MS-B86bl gives Co5Pd (P4/mmm) a magnetic moment of 1.53 μB/atom.